First-principles data

We ran transition-state theory on r²SCAN+rVV10 (no better than guessing on published processes) on the initial uptake of tricarbonyl(1,3-cyclohexadiene)ruthenium with no inhibitor on bare TiN(100) versus amorphous Si3N4 with 4.3 NH2 and 4.3 NH per nm² (precursor at 10 Pa) (remark: this method missed its lab check on sticking probabilities; first steps on ideal surfaces, not a film's selectivity; one patch of a glass that a learned potential made; the slab has a lower form; this approach missed its lab check on selectivity; uptake on TiN(100) may be too high) and found that its log10 of the uptake rate on TiN(100) over that on Si3N4 (150 °C) is 14.9.